Relaxed structures from a DFT study of interstitial H near the interface of Si3N4 on the polar faces of GaN

They can include metastable forms and reference structures, such as a clean host or a free molecule. Learned potentials proposed many of the starting structures, and made any amorphous part.

A periodic cell (Ga75H22N146Si50, charge +1), relaxed in r2SCAN:
293
Lattice="11.4786 0 0 -0.4415 11.4701 0 -0.2932 -0.2245 23.9293" pbc="T T T"
H 7.243 10.305 0.029
N 10.16 1.228 0.45
N 0.033 6.628 0.544
N 9.181 4.4 0.686
N 1.688 0.433 0.842
N 6.994 1.963 0.795
N 3.842 2.712 0.841
N 0.762 3.564 0.842
N 6.13 4.976 0.758
N 2.169 8.857 0.831
N 10.541 9.636 0.784
N 4.302 11.091 0.788
N 3.058 5.775 0.859
N 8.305 7.354 0.928
N 5.266 8.078 0.894
N 7.418 10.404 1.017
Ga 8.737 2.498 1.256
Ga 10.135 7.841 1.347
Ga 9.234 10.97 1.322
Ga 0.405 1.677 1.364
Ga 5.694 3.17 1.412
Ga 10.949 4.874 1.42
Ga 4.752 6.261 1.41
Ga 1.786 7.029 1.363
Ga 0.844 10.183 1.387
Ga 6.53 0.274 1.453
Ga 3.372 0.901 1.462
Ga 2.585 4.086 1.466
Ga 7.845 5.56 1.456
Ga 3.918 9.336 1.495
Ga 7 8.613 1.56
N 0.36 1.744 3.341
N 8.798 2.506 3.272
N 10.97 4.835 3.339
N 1.696 7.093 3.349
N 10.11 7.85 3.308
N 9.223 10.941 3.3
N 6.535 0.2 3.406
N 3.477 0.951 3.411
N 5.657 3.262 3.371
N 2.574 4.004 3.408
N 7.877 5.551 3.377
N 4.818 6.319 3.381
N 3.912 9.368 3.413
N 0.819 10.127 3.362
N 7.005 8.616 3.464
Ga 1.685 0.453 3.99
Ga 10.095 1.24 3.99
Ga 7.015 1.999 3.961
Ga 3.904 2.738 4.03
Ga 0.806 3.513 3.996
Ga 9.214 4.271 3.979
Ga 6.105 5.034 4.016
Ga 3.027 5.81 3.979
Ga -0.048 6.606 4.012
Ga 8.356 7.338 4.01
Ga 2.125 8.864 4.019
Ga 10.535 9.649 3.972
Ga 7.459 10.43 4.005
Ga 5.232 8.085 4.053
Ga 4.347 11.16 4.057
N 7.012 1.992 5.936
N 9.221 4.281 5.932
N 3.026 5.811 5.944
N 10.535 9.653 5.933
N 1.695 0.465 5.966
N 10.099 1.231 5.957
N 3.907 2.748 5.985
N 0.815 3.517 5.954
N 6.12 5.039 5.96
N -0.06 6.589 5.959
N 8.35 7.35 5.951
N 5.231 8.102 5.988
N 2.135 8.882 5.969
N 7.459 10.421 5.96
N 4.348 11.166 6.005
Ga 6.565 0.214 6.596
Ga 3.453 0.971 6.622
Ga 0.386 1.74 6.618
Ga 8.77 2.501 6.58
Ga 5.68 3.252 6.586
Ga 2.581 4.034 6.596
Ga 10.986 4.797 6.585
Ga 7.891 5.561 6.555
Ga 4.787 6.307 6.592
Ga 1.717 7.092 6.589
Ga 10.109 7.883 6.593
Ga 7.009 8.627 6.565
Ga 3.899 9.375 6.607
Ga 0.815 10.157 6.614
Ga 9.225 10.917 6.601
N 8.766 2.508 8.539
N 5.677 3.249 8.546
N 11.001 4.802 8.54
N 7.89 5.578 8.493
N 4.792 6.299 8.539
N 1.724 7.099 8.532
N 10.118 7.914 8.545
N 7.004 8.632 8.51
N 6.554 0.201 8.572
N 3.458 0.974 8.595
N 0.397 1.741 8.599
N 2.584 4.032 8.561
N 3.898 9.364 8.55
N 0.826 10.161 8.591
N 9.228 10.919 8.566
Ga 9.214 4.317 9.119
Ga 6.138 5.039 9.141
Ga -0.045 6.613 9.136
Ga 8.345 7.365 9.113
Ga 5.242 8.09 9.134
Ga 10.095 1.238 9.184
Ga 7.004 1.992 9.174
Ga 3.906 2.771 9.197
Ga 0.839 3.53 9.238
Ga 3.021 5.817 9.199
Ga 2.14 8.867 9.221
Ga 7.46 10.394 9.16
Ga 4.326 11.134 9.172
Ga 1.707 0.453 9.269
Ga 10.558 9.684 9.272
N 9.207 4.357 11.044
N 8.357 7.394 11.03
N 10.074 1.256 11.131
N 6.155 5.009 11.089
N 3.015 5.821 11.147
N -0.052 6.651 11.055
N 5.26 8.057 11.062
N 7.452 10.395 11.139
N 4.3 11.083 11.146
N 7.002 1.97 11.168
N 3.911 2.779 11.178
N 0.835 3.543 11.241
N 2.142 8.849 11.169
N 1.735 0.449 11.285
N 10.572 9.756 11.312
Ga 6.521 0.16 11.624
Ga 3.516 0.984 11.736
Ga 8.794 2.587 11.684
Ga 5.69 3.264 11.75
Ga 10.967 4.89 11.651
Ga 7.881 5.643 11.706
Ga 4.809 6.272 11.712
Ga 10.101 7.91 11.735
Ga 7.004 8.587 11.7
Ga 1.679 7.07 11.829
Ga 3.917 9.226 11.811
Ga 9.15 11.002 11.826
Ga 0.355 1.736 11.855
Ga 2.602 4.083 11.921
Ga 0.941 10.112 12.017
H 0.191 1.529 13.387
N 6.095 -0.102 13.544
H 4.084 1.248 13.508
N 8.938 2.979 13.536
H 4.983 10.588 13.536
N 10.796 5.224 13.583
N 8.084 5.801 13.619
N 5.069 6.105 13.597
N 9.99 7.846 13.634
N 6.972 8.327 13.599
N 1.395 7.172 13.741
N 4.04 8.66 13.701
N 5.608 3.191 13.827
N 2.965 4.278 13.796
N 8.995 0.011 13.947
H -0.014 4.559 14.001
N 1.576 9.862 13.953
H 6.572 3.444 14.07
Si 9.153 4.604 14.073
Si 8.387 7.444 14.143
Si 5.433 7.675 14.168
Si 4.572 4.683 14.338
Si -0.214 6.868 14.266
Si 5.489 1.405 14.434
H 0.429 2.659 14.438
Si 2.46 8.374 14.434
H 9.308 10.976 14.465
Si 8.798 1.738 14.676
Si 6.971 11.158 14.671
N 7.164 1.374 15.147
N 0.541 3.392 15.145
Si 2.167 3.907 15.248
Si 0.839 10.579 15.244
H 3.834 10.977 15.263
N 1.431 0.801 15.492
N 9.193 4.339 15.739
N 10.621 10.612 15.692
N 4.567 0.311 15.844
N 3.362 2.686 15.812
N 10.038 1.839 15.902
N 5.677 7.649 15.894
N 8.465 7.851 15.861
N -0.388 6.787 16.016
N 6.588 10.165 15.962
N 4.704 4.791 16.079
Si 10.596 3.459 16.164
N 2.798 8.049 16.166
Si -0.19 0.779 16.285
Si 2.866 1.193 16.31
H 9.039 5.126 16.355
N 1.955 5.237 16.393
Si 7.029 8.548 16.45
Si 9.805 7.574 16.901
Si 4.362 7.908 16.894
N 1.279 10.042 16.892
H 6.388 1.982 17.04
Si 4.513 3.301 16.957
Si 5.321 10.793 17.027
Si 0.498 5.742 17.148
Si 3.451 5.372 17.199
Si -0.376 10.184 17.313
N 5.599 2.206 17.648
N 11.068 4.192 17.608
Si 2.488 9.146 17.595
N 4.239 9.555 17.552
H 6.81 6.039 17.833
N 2.515 1.353 17.944
N -0.179 0.306 18.003
N 10.304 8.899 17.956
N 9.396 6.422 18.089
N 4.064 6.675 18.096
N 6.868 0.102 18.206
N 3.493 3.966 18.179
N 7.073 8.752 18.162
H 1.947 0.628 18.358
N 0.604 6.729 18.587
H 8.704 2.131 18.741
Si 7.925 5.978 18.792
Si 7.387 10.33 18.914
Si 2.663 2.725 18.957
Si 10.058 3.871 19.049
N 9.638 2.192 19.136
Si 5.876 1.247 19.168
N 8.35 4.409 19.323
N 2.096 8.836 19.333
Si 10.352 0.671 19.442
Si 10.566 6.494 19.375
N 8.982 10.651 19.528
Si 6.496 8.1 19.733
Si 10.114 9.274 19.662
Si 4.272 6.258 19.826
Si 1.602 7.25 19.942
N 4.966 -0.103 19.953
N 1.308 3.016 19.987
N 3.845 2.256 20.085
N 10.926 4.958 20.075
N 5.423 4.882 20.153
N 6.403 2.464 20.332
N 2.563 5.84 20.267
N 7.497 6.837 20.251
N 9.897 7.748 20.325
N 4.886 7.902 20.278
N 6.638 9.727 20.334
Si 7.117 4.027 20.433
N 2.135 0.304 20.511
Si 1.12 4.643 20.624
N -0.029 9.872 20.611
Si 1.714 10.046 20.589
Si 4.897 3.349 20.746
Si 3.769 0.709 20.803
Si 4.773 9.706 20.821
N 10.987 0.918 21.147
Si 1.126 1.58 21.073
H -0.39 10.684 21.13
Si 8.693 7.349 21.48
H 0.167 8.215 21.523
N 0.706 7.35 21.56
N 3.132 9.864 21.682
Si 7.258 10.073 21.934
N 8.361 0.266 22.159
N 7.362 4.281 22.168
N 0.772 4.818 22.328
N 8.202 8.723 22.329
N 4.515 3.618 22.401
N 9.546 6.008 22.365
N 5.523 10.128 22.414
H 7.566 0.798 22.536
N 4.077 0.927 22.472
Si 9.8 1.245 22.517
N 1.676 2.287 22.548
N 10.121 3.02 22.524
H 5.491 6.103 22.551
Si -0.163 6.226 22.657
Si 8.968 4.38 22.84
Si 5.784 4.708 22.94
Si 4.048 10.817 22.971
Si 3.428 2.393 23.053
Si 0.379 3.341 23.052
H 1.934 8.632 23.739
H 10.178 9.398 23.692
H 7.956 7.289 23.847
H 5.013 7.912 23.803

A periodic cell (Ga75H22N146Si50, charge +1), relaxed in r2SCAN:
293
Lattice="11.4786 0 0 -0.4415 11.4701 0 -0.2932 -0.2245 23.9293" pbc="T T T"
H 7.247 10.299 0.026
N 10.16 1.232 0.446
N 0.033 6.63 0.545
N 9.183 4.405 0.689
N 1.687 0.433 0.844
N 6.993 1.966 0.8
N 3.838 2.714 0.844
N 0.762 3.567 0.84
N 6.13 4.981 0.768
N 2.169 8.858 0.833
N 10.54 9.637 0.783
N 4.302 11.093 0.787
N 3.058 5.777 0.867
N 8.304 7.356 0.929
N 5.265 8.08 0.897
N 7.418 10.404 1.015
Ga 8.738 2.499 1.251
Ga 10.135 7.841 1.345
Ga 9.234 10.973 1.316
Ga 6.53 0.274 1.448
Ga 0.404 1.68 1.359
Ga 5.692 3.171 1.411
Ga 10.95 4.876 1.42
Ga 4.752 6.263 1.415
Ga 1.785 7.03 1.364
Ga 0.843 10.183 1.385
Ga 3.373 0.902 1.459
Ga 2.583 4.087 1.466
Ga 7.845 5.561 1.46
Ga 3.918 9.339 1.494
Ga 6.999 8.615 1.56
N 0.359 1.741 3.338
N 8.799 2.503 3.271
N 10.971 4.832 3.341
N 10.109 7.847 3.309
N 9.223 10.938 3.298
N 6.535 0.196 3.404
N 3.477 0.948 3.41
N 5.656 3.259 3.373
N 2.573 4.002 3.41
N 7.877 5.548 3.381
N 4.818 6.316 3.387
N 1.696 7.09 3.352
N 3.912 9.364 3.415
N 0.819 10.123 3.363
N 7.004 8.613 3.466
Ga 1.684 0.451 3.985
Ga 10.095 1.236 3.988
Ga 7.016 1.995 3.956
Ga 3.903 2.734 4.027
Ga 0.806 3.509 3.995
Ga 9.214 4.266 3.977
Ga 6.105 5.029 4.017
Ga 3.027 5.806 3.979
Ga -0.049 6.602 4.011
Ga 8.356 7.335 4.009
Ga 2.124 8.862 4.019
Ga 10.534 9.646 3.97
Ga 7.459 10.428 4.003
Ga 5.231 8.083 4.055
Ga 4.347 11.157 4.056
N 7.014 1.983 5.934
N 9.222 4.271 5.932
N 3.026 5.803 5.948
N 10.534 9.646 5.933
N 1.694 0.458 5.963
N 10.1 1.222 5.957
N 3.906 2.741 5.983
N 0.816 3.509 5.955
N 6.12 5.029 5.963
N -0.061 6.581 5.961
N 8.35 7.343 5.953
N 5.23 8.094 5.994
N 2.135 8.874 5.973
N 7.459 10.414 5.96
N 4.348 11.158 6.006
Ga 6.566 0.206 6.594
Ga 3.451 0.964 6.62
Ga 0.387 1.731 6.619
Ga 8.77 2.491 6.579
Ga 5.679 3.239 6.583
Ga 2.582 4.024 6.597
Ga 10.986 4.787 6.583
Ga 7.893 5.551 6.55
Ga 4.788 6.295 6.591
Ga 1.716 7.082 6.586
Ga 10.109 7.877 6.591
Ga 7.011 8.621 6.564
Ga 3.899 9.369 6.608
Ga 0.813 10.152 6.611
Ga 9.223 10.91 6.601
N 8.768 2.494 8.539
N 5.675 3.227 8.542
N 11.003 4.787 8.539
N 7.894 5.563 8.49
N 4.797 6.28 8.544
N 1.723 7.083 8.533
N 10.117 7.903 8.545
N 7.006 8.622 8.512
N 6.556 0.189 8.571
N 3.455 0.964 8.588
N 0.399 1.728 8.601
N 2.587 4.02 8.565
N 3.898 9.354 8.56
N 0.822 10.154 8.588
N 9.224 10.907 8.569
Ga 9.217 4.3 9.116
Ga 6.147 5.009 9.128
Ga -0.05 6.596 9.128
Ga 8.345 7.35 9.108
Ga 5.247 8.073 9.12
Ga 10.098 1.226 9.187
Ga 7.006 1.978 9.174
Ga 3.905 2.753 9.211
Ga 0.841 3.515 9.239
Ga 3.021 5.803 9.199
Ga 2.127 8.856 9.203
Ga 7.458 10.386 9.167
Ga 4.325 11.138 9.166
Ga 1.713 0.443 9.281
Ga 10.555 9.675 9.271
N 9.213 4.337 11.042
N 8.351 7.374 11.028
N 10.077 1.238 11.133
N 6.179 4.957 11.08
N -0.065 6.631 11.051
N 5.257 8.031 11.062
N 4.301 11.09 11.139
N 7.008 1.952 11.169
N 3.907 2.762 11.179
N 0.839 3.529 11.243
N 3.022 5.815 11.159
N 2.13 8.833 11.163
N 7.445 10.381 11.154
N 1.736 0.432 11.282
N 10.568 9.739 11.313
Ga 6.517 0.157 11.644
Ga 8.798 2.568 11.687
Ga 10.967 4.865 11.653
Ga 7.894 5.618 11.706
Ga 4.851 6.207 11.666
Ga 10.094 7.897 11.729
Ga 7.004 8.57 11.694
Ga 3.916 9.261 11.681
Ga 3.501 0.979 11.849
Ga 5.682 3.215 11.767
Ga 1.651 7.052 11.81
Ga 9.15 10.99 11.842
Ga 0.36 1.717 11.858
Ga 2.608 4.063 11.929
Ga 0.933 10.107 12.016
H 3.713 7.504 13.129
H 0.202 1.519 13.393
H 3.901 1.14 13.46
N 8.947 2.959 13.537
N 6.087 -0.063 13.569
N 10.787 5.203 13.584
N 8.088 5.785 13.623
N 5.117 6.02 13.578
N 9.984 7.835 13.627
N 6.968 8.288 13.592
N 3.948 8.38 13.608
H 4.936 10.678 13.583
N 1.365 7.144 13.74
N 2.959 4.28 13.803
N 9.021 -0.016 13.939
N 5.586 3.113 13.869
H -0.017 4.545 14.008
N 1.576 9.838 13.963
H 6.558 3.365 14.087
Si 9.149 4.579 14.079
Si 8.396 7.425 14.148
Si 5.519 7.55 14.203
Si -0.241 6.84 14.268
Si 4.571 4.622 14.359
H 0.444 2.661 14.452
Si 2.343 8.348 14.505
H 9.338 10.957 14.471
Si 5.528 1.364 14.605
Si 8.843 1.718 14.684
Si 6.997 11.154 14.678
N 7.233 1.357 15.185
N 0.547 3.401 15.15
Si 2.172 3.907 15.268
Si 0.884 10.607 15.256
N 1.506 0.814 15.503
N 9.191 4.325 15.744
N 10.658 10.646 15.675
N 3.377 2.725 15.836
N 4.647 0.44 15.903
N 10.081 1.837 15.898
N 5.674 7.65 15.904
N 8.457 7.853 15.858
N 6.577 10.16 15.947
N -0.4 6.786 16.015
N 4.709 4.823 16.088
Si 10.605 3.462 16.173
N 2.788 8.057 16.175
Si -0.12 0.806 16.285
Si 3 1.172 16.288
H 9.027 5.112 16.36
N 1.95 5.256 16.393
Si 7.029 8.567 16.46
Si 9.797 7.58 16.905
Si 4.356 7.927 16.906
N 1.278 10.037 16.898
Si 5.258 10.854 16.946
Si 4.535 3.336 16.988
H 6.436 2.069 17.088
Si 3.443 5.387 17.205
Si 0.495 5.75 17.155
Si -0.378 10.198 17.301
N 4.236 9.572 17.542
N 11.068 4.205 17.612
Si 2.494 9.173 17.616
N 5.688 2.351 17.722
H 6.806 6.041 17.843
N 2.58 1.348 17.93
N 10.291 8.915 17.941
N -0.158 0.318 18.002
N 9.39 6.429 18.091
N 4.057 6.693 18.1
N 6.845 0.116 18.176
N 3.486 3.992 18.193
N 7.075 8.758 18.163
H 2.03 0.61 18.343
N 0.6 6.747 18.586
H 8.706 2.143 18.725
Si 7.92 5.984 18.802
Si 2.668 2.724 18.944
Si 7.365 10.354 18.891
N 9.639 2.203 19.122
Si 10.056 3.882 19.055
Si 5.898 1.269 19.168
N 8.35 4.419 19.338
N 2.098 8.848 19.341
Si 10.355 0.682 19.427
Si 10.563 6.506 19.376
N 8.972 10.668 19.505
Si 6.496 8.116 19.734
Si 10.103 9.291 19.65
Si 4.271 6.269 19.831
Si 1.599 7.263 19.946
N 4.971 -0.078 19.956
N 1.299 3.021 19.971
N 3.827 2.284 20.108
N 10.927 4.971 20.075
N 5.422 4.894 20.165
N 2.56 5.854 20.27
N 7.494 6.852 20.255
N 9.893 7.765 20.32
N 4.887 7.915 20.278
N 6.635 9.747 20.325
N 6.403 2.467 20.374
Si 7.114 4.033 20.445
N 2.137 0.316 20.509
Si 1.122 4.648 20.618
N -0.036 9.887 20.6
Si 1.71 10.06 20.593
Si 3.771 0.729 20.803
Si 4.895 3.361 20.761
Si 4.773 9.727 20.814
N 10.984 0.93 21.139
Si 1.125 1.592 21.062
H -0.397 10.699 21.117
Si 8.692 7.367 21.479
H 0.159 8.227 21.523
N 0.701 7.364 21.562
N 3.131 9.873 21.683
Si 7.256 10.091 21.926
N 8.358 0.282 22.15
N 7.36 4.3 22.179
N 0.772 4.826 22.325
N 8.203 8.743 22.325
N 4.511 3.633 22.416
N 9.546 6.022 22.366
N 5.524 10.141 22.411
H 7.558 0.823 22.502
N 4.074 0.936 22.476
Si 9.799 1.256 22.506
N 1.673 2.296 22.542
N 10.119 3.031 22.523
H 5.488 6.117 22.566
Si -0.164 6.234 22.654
Si 8.967 4.393 22.842
Si 5.782 4.72 22.948
Si 0.378 3.349 23.048
Si 4.047 10.825 22.968
Si 3.425 2.402 23.053
H 1.935 8.632 23.74
H 10.177 9.398 23.691
H 7.954 7.285 23.848
H 5.01 7.91 23.806

A periodic cell (Ga75H22N146Si50, charge +1), relaxed in r2SCAN:
293
Lattice="11.4786 0 0 -0.4415 11.4701 0 -0.2932 -0.2245 23.9293" pbc="T T T"
H 7.241 10.307 0.024
N 10.161 1.232 0.445
N 0.033 6.631 0.546
N 9.184 4.405 0.689
N 1.688 0.434 0.843
N 6.993 1.969 0.798
N 3.839 2.714 0.846
N 0.761 3.567 0.843
N 6.13 4.982 0.767
N 2.169 8.858 0.83
N 10.541 9.637 0.78
N 4.302 11.095 0.784
N 3.058 5.777 0.863
N 8.305 7.356 0.926
N 5.265 8.08 0.893
N 7.418 10.407 1.012
Ga 8.738 2.501 1.25
Ga 10.135 7.842 1.344
Ga 9.234 10.973 1.313
Ga 6.53 0.276 1.448
Ga 0.404 1.679 1.36
Ga 5.692 3.173 1.411
Ga 10.95 4.877 1.422
Ga 4.751 6.264 1.413
Ga 1.786 7.031 1.363
Ga 0.843 10.184 1.382
Ga 3.373 0.902 1.461
Ga 2.583 4.088 1.467
Ga 7.846 5.562 1.459
Ga 3.919 9.34 1.49
Ga 7 8.616 1.555
N 0.36 1.745 3.339
N 8.799 2.508 3.268
N 10.97 4.836 3.342
N 1.696 7.092 3.35
N 10.11 7.848 3.306
N 9.225 10.941 3.294
N 6.536 0.2 3.403
N 3.477 0.952 3.411
N 5.657 3.264 3.372
N 2.574 4.006 3.411
N 7.878 5.551 3.379
N 4.817 6.319 3.383
N 3.913 9.368 3.411
N 0.82 10.126 3.359
N 7.006 8.615 3.46
Ga 1.684 0.453 3.984
Ga 10.094 1.241 3.983
Ga 7.017 2.001 3.953
Ga 3.904 2.739 4.027
Ga 0.806 3.514 3.994
Ga 9.214 4.271 3.98
Ga 6.105 5.035 4.017
Ga 3.028 5.811 3.981
Ga -0.048 6.606 4.013
Ga 8.357 7.337 4.008
Ga 5.233 8.085 4.049
Ga 2.125 8.864 4.014
Ga 10.535 9.647 3.965
Ga 7.461 10.43 3.997
Ga 4.347 11.16 4.053
N 10.097 1.232 5.949
N 7.013 1.994 5.928
N 9.22 4.278 5.934
N 3.028 5.811 5.949
N 8.352 7.345 5.95
N 10.538 9.647 5.926
N 1.693 0.461 5.965
N 3.908 2.75 5.984
N 0.815 3.517 5.953
N 6.121 5.039 5.962
N -0.059 6.587 5.962
N 5.232 8.097 5.984
N 2.136 8.877 5.965
N 7.463 10.417 5.953
N 4.348 11.165 6.005
Ga 6.572 0.215 6.582
Ga 3.45 0.974 6.612
Ga 0.381 1.74 6.608
Ga 8.768 2.498 6.581
Ga 5.684 3.252 6.584
Ga 2.581 4.033 6.592
Ga 10.985 4.795 6.586
Ga 7.891 5.559 6.559
Ga 4.79 6.305 6.597
Ga 1.717 7.09 6.59
Ga 10.108 7.88 6.594
Ga 7.012 8.623 6.557
Ga 3.9 9.368 6.597
Ga 0.815 10.149 6.606
Ga 9.231 10.915 6.588
N 8.761 2.502 8.541
N 5.681 3.248 8.546
N 11.001 4.795 8.542
N 7.889 5.571 8.499
N 4.797 6.297 8.55
N 1.724 7.096 8.537
N 10.117 7.906 8.548
N 7.007 8.621 8.498
N 3.901 9.356 8.541
N 9.244 10.915 8.546
N 6.566 0.2 8.552
N 3.451 0.982 8.593
N 0.391 1.74 8.589
N 2.584 4.03 8.561
N 0.828 10.145 8.586
Ga 9.213 4.308 9.123
Ga -0.047 6.606 9.137
Ga 8.343 7.359 9.121
Ga 5.251 8.091 9.135
Ga 7.477 10.386 9.134
Ga 4.34 11.133 9.118
Ga 1.686 0.442 9.236
Ga 10.089 1.232 9.181
Ga 6.998 1.986 9.19
Ga 3.916 2.785 9.188
Ga 0.838 3.524 9.236
Ga 6.141 5.031 9.157
Ga 3.021 5.814 9.196
Ga 2.147 8.862 9.224
Ga 10.556 9.675 9.273
N 9.204 4.343 11.048
N 8.352 7.384 11.037
N 10.072 1.249 11.127
N 6.149 4.999 11.11
N 3.016 5.809 11.146
N -0.05 6.637 11.06
N 5.265 8.07 11.073
N 7.491 10.377 11.076
N 4.292 11.1 11.079
N 6.986 1.959 11.182
N 3.919 2.784 11.197
N 0.838 3.53 11.24
N 2.168 8.839 11.186
N 1.709 0.427 11.263
N 10.578 9.74 11.32
Ga 3.493 0.975 11.542
Ga 6.539 0.121 11.632
Ga 8.779 2.569 11.687
Ga 10.964 4.871 11.65
Ga 7.882 5.635 11.716
Ga 4.811 6.279 11.691
Ga 10.096 7.895 11.737
Ga 7.014 8.611 11.721
Ga 5.7 3.253 11.831
Ga 1.682 7.057 11.818
Ga 3.958 9.281 11.774
Ga 9.146 10.995 11.826
Ga 0.345 1.726 11.853
Ga 2.597 4.077 11.928
Ga 0.94 10.087 12.023
N 5.777 10.825 13.308
H 0.208 1.505 13.385
N 8.924 2.942 13.537
H 4.436 1.229 13.592
N 10.803 5.168 13.592
N 8.086 5.754 13.635
N 4.973 6.181 13.587
N 10.002 7.793 13.633
N 7.009 8.249 13.599
H 4.848 11.11 13.588
N 1.396 7.104 13.743
N 2.96 4.265 13.807
N 4.025 8.666 13.768
N 8.928 -0.01 13.947
N 5.608 3.372 13.898
H -0.003 4.504 13.999
N 1.576 9.804 13.966
H 6.572 3.636 14.121
Si 9.152 4.551 14.078
Si 8.406 7.395 14.16
Si 5.502 7.653 14.202
H 4.172 9.573 14.215
Si -0.22 6.81 14.271
Si 4.547 4.76 14.353
H 0.456 2.614 14.462
Si 2.368 8.302 14.498
H 9.229 10.96 14.477
Si 6.842 11.107 14.575
Si 8.723 1.685 14.654
Si 5.251 1.714 14.799
N 7.02 1.339 15.008
N 0.569 3.331 15.184
Si 2.192 3.873 15.26
Si 0.895 10.59 15.254
N 1.519 0.802 15.505
N 9.188 4.309 15.747
N 10.669 10.623 15.667
N 3.564 2.617 15.772
N 10.013 1.805 15.872
N 5.692 7.652 15.914
N 8.472 7.847 15.865
N 4.629 0.383 15.981
N -0.39 6.759 16.018
N 6.585 10.182 15.963
N 4.668 4.851 16.093
Si 10.582 3.416 16.173
N 2.794 8.014 16.189
Si -0.158 0.787 16.252
Si 3.01 1.103 16.337
H 9.057 5.112 16.348
N 1.938 5.2 16.397
Si 7.044 8.586 16.453
Si 9.809 7.571 16.904
Si 4.374 7.907 16.919
N 1.299 10.033 16.901
Si 4.585 3.37 17.019
Si 5.267 10.833 16.964
H 6.496 2.093 17.12
Si 3.419 5.395 17.213
Si 0.478 5.709 17.157
Si -0.361 10.191 17.297
N 11.053 4.17 17.611
Si 2.505 9.148 17.618
N 4.246 9.54 17.563
N 5.742 2.385 17.739
H 6.811 6.037 17.84
N 2.51 1.392 17.927
N 10.316 8.903 17.941
N -0.163 0.316 17.986
N 9.4 6.418 18.092
N 4.051 6.681 18.119
N 6.859 0.121 18.191
N 3.481 3.974 18.171
N 7.091 8.759 18.164
H 1.826 0.725 18.265
N 0.608 6.715 18.585
H 8.694 2.126 18.745
Si 7.927 5.979 18.798
Si 7.376 10.351 18.894
Si 2.663 2.731 18.959
N 9.631 2.189 19.131
Si 10.049 3.867 19.059
Si 5.916 1.262 19.185
N 8.348 4.411 19.338
N 2.094 8.832 19.343
Si 10.357 0.672 19.426
Si 10.567 6.493 19.378
N 8.983 10.657 19.507
Si 10.114 9.281 19.647
Si 6.505 8.113 19.73
Si 4.276 6.266 19.845
Si 1.602 7.248 19.945
N 4.976 -0.081 19.956
N 1.305 3.021 19.986
N 3.842 2.278 20.093
N 10.924 4.957 20.078
N 5.423 4.882 20.165
N 2.564 5.84 20.276
N 7.5 6.845 20.253
N 9.9 7.757 20.318
N 4.897 7.909 20.285
N 6.64 9.743 20.327
N 6.411 2.461 20.391
Si 7.115 4.034 20.449
N 2.138 0.313 20.506
Si 1.119 4.645 20.628
N -0.03 9.881 20.601
Si 1.714 10.055 20.587
Si 3.771 0.724 20.797
Si 4.901 3.351 20.77
Si 4.781 9.721 20.815
N 10.987 0.925 21.14
Si 1.126 1.584 21.07
H -0.394 10.689 21.122
Si 8.697 7.361 21.476
H 0.165 8.219 21.519
N 0.704 7.354 21.561
N 3.136 9.873 21.678
Si 7.261 10.085 21.926
N 8.362 0.278 22.149
N 7.36 4.303 22.182
N 0.771 4.822 22.332
N 8.207 8.737 22.323
N 4.509 3.629 22.418
N 9.548 6.019 22.366
N 5.528 10.139 22.412
H 7.56 0.818 22.498
N 4.075 0.936 22.471
Si 9.8 1.253 22.507
N 1.672 2.291 22.548
N 10.118 3.027 22.523
H 5.482 6.114 22.562
Si -0.163 6.232 22.658
Si 8.968 4.391 22.843
Si 5.781 4.72 22.95
Si 4.05 10.825 22.965
Si 3.424 2.398 23.057
Si 0.377 3.345 23.052
H 1.935 8.631 23.737
H 10.177 9.397 23.688
H 7.956 7.285 23.844
H 5.01 7.91 23.802
